{"formula": "Co₂Al₂Ge", "sg": "P3̄m1, No. 164", "case": "neutral Coᵢ center, 30-atom cell, chemical potentials of the pure elements", "xc": "mBEEF", "remark": "doubtful: it includes the strain energy of another functional's geometry", "formation energy [eV]": -1.33}
{"formula": "pyrite-type platinum diphosphide", "sg": "Pa3̄, No. 205", "xc": "PBE0", "computed widest gap near the Fermi level [eV]": 2.455, "computed gap between filled and empty levels [eV]": 2.455}